Computed values

Compound; Symmetry; Functional; Result
Zr3NiIr2In2Al; Amm2; DFT (r2SCAN); "absolute value of eQV_zz/h at the indium nucleus 148 MHz; highest In NQR frequency 24.1 MHz; electric field gradient V_zz at Al 0.74 ×10²¹ V/m²; Al-site field-gradient asymmetry parameter 0.05; absolute value of eQV_zz/h at the aluminum nucleus 2.62 MHz; highest Al NQR frequency 0.785 MHz"
PdInGa5; P4/mmm; DFT (r2SCAN); "absolute value of eQV_zz/h at the indium nucleus 126 MHz; highest In NQR frequency 21.0 MHz"
Li4MnTiO6; C2; r2SCAN+U; "absolute value of eQV_zz/h at the titanium nucleus 8.55 MHz; highest Ti NQR frequency 1.83 MHz"
SrLa2Sn9; P4/mmm; DFT (r2SCAN); "absolute value of eQV_zz/h at the lanthanum nucleus 1.22 MHz; highest La NQR frequency 0.262 MHz"
CsThMo2O8Cl; P21/c; DFT (r2SCAN); "absolute value of eQV_zz/h at the thorium nucleus 2030 MHz; highest Th NQR frequency 578 MHz; electric field gradient V_zz at Cl 3.25 ×10²¹ V/m²; Cl-site field-gradient asymmetry parameter 0.44; absolute value of eQV_zz/h at the chlorine nucleus 6.43 MHz; highest Cl NQR frequency 3.31 MHz"
HfTi2NiRh2Al3; Amm2; DFT (r2SCAN); "absolute value of eQV_zz/h at the titanium nucleus 13.6 MHz; highest Ti NQR frequency 2.90 MHz; electric field gradient V_zz at Ni 3.23 ×10²¹ V/m²; Ni-site field-gradient asymmetry parameter 0.07; absolute value of eQV_zz/h at the nickel nucleus 12.6 MHz; highest Ni NQR frequency 6.33 MHz"
orthorhombic CuGeO3; -; r2SCAN+rVV10; "absolute value of eQV_zz/h at the germanium nucleus 17.4 MHz; highest Ge NQR frequency 2.89 MHz"
Cs4CuAuAs2; C2/m; r2SCAN+rVV10; "absolute value of eQV_zz/h at the copper nucleus 48.3 MHz; highest Cu NQR frequency 24.2 MHz; electric field gradient V_zz at As 8.92 ×10²¹ V/m²; As-site field-gradient asymmetry parameter 0.35; absolute value of eQV_zz/h at the arsenic nucleus 67.1 MHz; highest As NQR frequency 34.2 MHz"
CsVF5; C2/c; r2SCAN+U; "absolute value of eQV_zz/h at the vanadium nucleus 13.6 MHz; highest V NQR frequency 2.92 MHz"
InTa2S4; Imm2; DFT (r2SCAN); "absolute value of eQV_zz/h at the tantalum nucleus 706 MHz; highest Ta NQR frequency 151 MHz"
Ag8ZnGa2; C2/m; DFT (r2SCAN); "absolute value of eQV_zz/h at the gallium nucleus 9.27 MHz; highest Ga NQR frequency 4.66 MHz"
BaGaWO5; C2/c; r2SCAN+U; "absolute value of eQV_zz/h at the gallium nucleus 12.1 MHz; highest Ga NQR frequency 6.11 MHz; electric field gradient V_zz at W -21.8 ×10²¹ V/m²; W-site field-gradient asymmetry parameter 0.79"